DFT results

Calculations on ZrNiAs2 (space group #129) with r2SCAN meta-GGA (remark: metallic, and in good metals electrons carry most of the heat) yield a K/μ of 2.14, a speed of longitudinal sound waves of 5.42 km s⁻¹, a sound velocity vT (shear mode) of 2.90 km s⁻¹, a mean sound speed of 3.24 km s⁻¹, a Debye temp. of 381 K and an amorphous limit of the lattice thermal conductivity of 0.97 W/(m·K).